Y2ScAlO6 (0 1 0) [P21/c], 11.1 Å thick film by r2SCAN => VBM depth below vacuum 6.31 eV
RbK2Bi [P-6m2], (11-20) surface, 15.4 Å film by r2SCAN+D4 => VBM depth below vacuum 2.69 eV
Rb2KOCl (1 0 0) [Cmcm], 8.2 Å thick film by r2SCAN+D4 => VBM depth below vacuum 1.69 eV
TlZnCl3 (0 0 1) [C2/m], 14.6 Å thick film by vdW-DF3-opt1 (remark: doubtful: the cell may not be fully relaxed) => VBM depth below vacuum 7.23 eV
Mg3S2Se (1 0 0) [Immm], 9.3 Å thick film by HSE06 => VBM depth below vacuum 5.49 eV
LiH2N, two-dimensional (2D) nanosheet by r2SCAN => VBM depth below vacuum 4.61 eV
Ca2BiF (0 0 1) [P21/c], 6.9 Å thick film by HSE06 => VBM depth below vacuum 3.74 eV
BiSb3SeTe5, two-dimensional (2D) nanosheet by LDA (remark: doubtful) => VBM depth below vacuum 5.24 eV
LiSnBr3 (11-20) [R3c], 3.6 Å thick film by r2SCAN => VBM depth below vacuum 6.71 eV
Cd3Se2Te (0 1 0) [Imm2], 13.2 Å thick film by r2SCAN => VBM depth below vacuum 5.63 eV
hafnium disulphide (HfS2), Ti substituting for Hf (TiHf) in a sheet, 25% Ti-doped by vdW-DF2 => VBM depth below vacuum 6.63 eV
Ga2V2O7 (0 1 0) [C2/m], 12.8 Å thick film by r2SCAN+rVV10 => VBM depth below vacuum 5.10 eV
KCaClBr2 (1 1 0) [Cmcm], 12.1 Å thick film by r2SCAN => VBM depth below vacuum 6.75 eV
GaAlS2Se (0 1 0) [Cm], 7.5 Å thick film by HSE06 => VBM depth below vacuum 6.66 eV
MgHg3S3Se (11-20) [R3m], 10.4 Å thick film by PBEsol => VBM depth below vacuum 5.57 eV
MgHfAs2 [R3m], (11-20) surface, 7.6 Å film by r2SCAN => VBM depth below vacuum 4.44 eV